compound	functional	remark	migration barrier of the pair of substitutional Cl and a vacancy on Ir sites (along [-111]) [eV]	migration barrier of the pair of substitutional Cl and a vacancy on Ir sites (along [1-45]) [eV]
Cl diffusion along the Σ7 (321)[-111] symmetric tilt grain boundary in fcc Ir	DFT (r2SCAN)	this method missed its lab check	2.29	2.50